HSE gives LaYS2(11-20) surface (R-3m, #166) (3.9 Å film) (remark: doubtful) a density of states N(E) averaged over approximately E_F ± 0.2 eV of 0.676 states/eV per atom.
PET-OMAD-S (machine-learned potential) predicts that In5AlAs2P4 (P1, #1) has a heat of formation of -0.25 eV/atom.
GGA-PBEsol gives Rh8Ni(001) surface (I4/mmm, #139) (3.8 Å film) a density of states N(E) averaged over approximately E_F ± 0.2 eV of 2.283 states/eV per atom.
r2SCANh predicts that a Fe atom occupying a vanadium lattice site (10-fold site) in SrV3O7 (Pmmn, #59) (16.7% Fe) has a computed width of the largest electronic gap close to E_F of 1.446 eV, a computed energy gap between occupied and unoccupied states of 1.446 eV, a cell spin magnetic moment of 8.999 μ_B and a maximum atom-resolved spin moment of 3.984 μ_B.
HSE gives the (110) surface of Rb2NaCrF6 (Fm-3m) (8.9 Å film) an ionization potential of 6.89 eV.
HSE gives YCu2As2(11-20) surface (P-3m1, #164) (8.1 Å film) (remark: doubtful: it includes the strain energy of another functional's geometry) a γ_surf of 0.91 J/m2.
SG4 gives a Bi atom occupying a Te lattice site (4-fold site) in Sc4GeTe4 (C2/m, #12) (1 in 24) (remark: doubtful: it includes the strain energy of another functional's geometry) an energy of substitution of 1.83 eV.
HSE predicts that the (010) surface of Ag2CdGeSeTe3 (Cm) (4.4 Å film) has a computed smallest direct gap of 2.079 eV.
r²SCAN gives a neutral Si-site vacancy in Y3Si (Pnma, #62) (32-atom cell) an average outward breathing displacement of the defect's nearest neighbours of 0.012 Å and a maximum displacement of a host atom from its unrelaxed position of 0.159 Å.
HISS gives Be2Zn3SSe4(010) surface (Cm, #8) (5.7 Å film) an electron affinity of 3.43 eV.
r²SCAN gives a Li atom occupying a Cu lattice site (next to 4 Cu, 4 Mg and 4 Pd) in Mg2Pd3Cu3 (Pmmm, #47) (1 in 12) an a of 3.928 Å, a cell length b of 4.019 Å, a unit-cell parameter c of 7.108 Å, an average bond length at the dopant site (12 nearest neighbors) of 2.742 Å and a change in cell volume per atom of 0.648 %.
r²SCAN predicts that LaCuO3 (P21/c) has an a of 7.140 Å, a cell length b of 4.976 Å and a unit-cell parameter c of 9.356 Å.
r²SCAN predicts that ordered Mg0.2Zn0.8S0.8Te0.2(11-20) surface (R3m, #160) (3.9 Å film) has a γ_surf of 0.34 J/m2.
r2SCAN+SOC gives Ta substituting for Ti (next to 8 Fe) in Ti4Fe3Ni (Pmmm) (1 in 16) a density of states N(E) averaged over approximately E_F ± 0.4 eV of 0.753 states/eV per atom.
HSE predicts that Hg substituting for In in Ca2Zn3In (Cm) (1 in 4) has an energy of substitution of -0.02 eV.
DFT-LDA gives ordered Ge0.5Si0.5O2(001) surface (P-42_1m, #113) (16.8 Å film) (remark: doubtful: it includes the strain energy of another functional's geometry) a γ_surf of 2.91 J/m2.
HSE06+D3 gives a sheet of SrTl2O2 (R-3m, #166) (3 layers) a cleavage energy of 0.26 J/m2.
PET-OMat-S (machine-learned potential) gives Cs2CaCdI6(10-10) surface (P-3m1, #164) (21.4 Å film) a γ_surf of 0.03 J/m2.
r2SCAN+D4 predicts that AgGa2AsSe2(100) surface (I-4m2, #119) (6.0 Å film) has a γ_surf of 0.67 J/m2.
vdW-DF-C09 gives a neutral O-site vacancy (next to 2 Ti and 1 Zr) in ordered Zr0.5Ti0.5O2 (I4_1md, #109) (36-atom cell, from the pure elements) (remark: doubtful: it includes the strain energy of another functional's geometry) a defect formation energy of 6.33 eV.
r2SCAN+rVV10 gives Zr5Ru4Ni(101) surface (P4/mmm, #123) (9.5 Å film) a work function Φ of 3.73 eV.
r2SCAN+SOC predicts that Hf3ZrIn3 (P6_3/m, #176) has a density of states N(E) averaged over approximately E_F ± 0.4 eV of 0.647 states/eV per atom.
HSE predicts that Re substituting for V in scheelite-type ScVO4 (I41/a) (1 in 8) has an a of 4.859 Å, a unit-cell parameter c of 10.62 Å, an average bond length at the dopant site (4 nearest neighbors) of 1.844 Å and a change in cell volume per atom of 0.656 %.
GW (G₀W₀@r2SCAN) predicts that chalcopyrite Ga0.5Al0.5As(110) surface (10.0 Å film) has a computed bandgap of 1.74 eV.